Calculations on Sr3Ti on amorphous HfO2 with r2SCAN with HSE06 band edges (remark: a learned potential made the glass; doubtful) yield a hole Schottky barrier of 4.561 eV.

With r2SCAN+rVV10 with HSE06 band edges, we obtain for YPt3(100) (Pm-3m)/PbCl2(100) (Pnma) (remark: this method failed a lab check: a barrier's change between two metals on one substrate) a hole Schottky barrier of 3.47 eV.

Calculations on ZrSiSe(001) (P4/nmm)/Bi12SiO20(100) (I23) with r2SCAN+rVV10 with HSE06 band edges (remark: this method failed a lab check: a barrier's change between two metals on one substrate) yield a hole Schottky barrier of 2.36 eV.

Calculations on amorphous Y0.8B0.2O1.09N0.27 on GaN with r2SCAN with hybrid band edges (remark: a learned potential made the glass) yield a VBO (GaN relative to Y0.8B0.2O1.09N0.27) of 0.197 eV.

With r2SCAN with HSE06 band edges, we obtain for crystalline Ti3ZrN4 on amorphous ZrO2 (remark: a learned potential made the glass; doubtful) a hole Schottky barrier of 4.222 eV.

With r2SCAN with HSE06 band edges, we obtain for a crystalline TiWC2/a-HfO2 gate stack, with 7 interfacial O atoms per nm² (remark: a learned potential made the glass; doubtful) a hole Schottky barrier of 3.946 eV.

Calculations on crystalline Tc3Ni on amorphous Al2O3 with 7 O/nm² between them with r2SCAN with HSE06 band edges (remark: a learned potential made the glass; doubtful) yield a hole Schottky barrier of 3.001 eV.

Calculations on TiH2(101) (I4/mmm)/BiOF(001) (P4/nmm) with r2SCAN+rVV10 with HSE06 band edges (remark: this method failed a lab check: a barrier's change between two metals on one substrate) yield a hole Schottky barrier of 4.10 eV.